## substitutional S–V_Ru pair diffusion along the Σ3 (112)[11̄0] symmetric tilt grain boundary in CsCl-type RuAl
PBEsol results
remark: not checked against measurements; the defect's lowest form includes an antisite, and might come apart
ΔE_seg (reference: same defect in bulk RuAl, negative = segregation favored): -0.71 eV